Computed values

| crystal | symmetry | case | method | remark | result |
|---|---|---|---|---|---|
| double perovskite Ba2LuNbO6 | - | - | r2SCAN with the gap of HSE06, with independent particles | - | max. principal optical refractive index extrapolated to zero photon energy 2.08; effective single-oscillator energy 8.8 eV |
| BiScSe3 | Pnma | (001) surface | r2SCAN+rVV10 | - | surface formation energy 0.2 J/m^2 |
| rhombohedral MgSnF6 (magnesium tin fluoride) | R-3, No. 148 | no spin | r2SCAN meta-GGA | - | enthalpy of formation -3.2 eV atom⁻¹ |
| AlTi2O5 | Cmcm | (023) surface | r2SCAN meta-GGA | - | surface formation energy 1.0 J/m^2 |
| hexagonal ZnIn2S4 | P-3m1, No. 164 | - | r2SCAN+rVV10 | - | compression modulus 39 GPa |
| cubic Ga4GeS4 | Pa-3, No. 205 | - | r2SCAN meta-GGA | - | magnetization M 0.0 μ_B/atom |
| tetragonal Zn2TeS | I-42d, No. 122 | - | HSE06 hybrid DFT | - | magnetization M 0.0 μ_B/atom |
| monoclinic Zn3In2Te6 (zinc indium telluride) | C2, No. 5 | - | r2SCAN meta-GGA | - | ρ_calc 5.57 g/cc; ΔE vs. competing phases 9 meV/atom; cohesion energy 2.59 eV atom⁻¹ |
| rhombohedral In3Se4 (indium selenide) | R-3m, No. 166 | compare: mixture | RPBE | - | RPBE equilibrium volume 31.15 A^3/atom; RPBE formation energy -0.448 eV atom⁻¹ |
| rhombohedral Sc8CN3 | R-3m, No. 166 | - | r2SCAN meta-GGA | - | G-modulus 61 GPa; elastic modulus (E) 153 GPa |
| ScAl2B6 | Pbam | species: O2 | r2SCAN meta-GGA | - | exothermicity of the O2 uptake reaction 10.97 eV per molecule; O2 mass uptake (step 1) 4.4 % |
| WMo3 | Ibam | (001) surface | r2SCAN meta-GGA | perhaps lowered by a distortion | surface formation energy 2.5 J/m^2 |
| monoclinic KTlSiSe3 | C2/m, No. 12 | - | r2SCAN+rVV10 | - | theoretical VBM–CBM gap 2.0 eV |
| cubic Sr4Te3 (strontium telluride) | Pm-3m, No. 221 | - | rev-vdW-DF2 | - | ρ_calc 4.22 g/cc; ΔE vs. competing phases 101 meV/atom; density of states at the Fermi level 0.28 per eV per atom |
| tetragonal Ba3FeMoO7 (barium iron molybdenum oxide) | I4mm, No. 107 | - | r2SCAN+U, with PBEsol+U's ε∞ | - | highest Γ-point phonon frequency including LO–TO splitting 787 1/cm |
| Cs2S2 | Immm | - | HSE06 hybrid DFT | - | theoretical VBM–CBM gap 2.7 eV |